Computed values

1. BiInAu2 (#123): LAK density of states within about 0.2 eV of the Fermi energy 0.451 states/eV per atom, avg. Fermi velocity vF 9.683 10⁵ m/s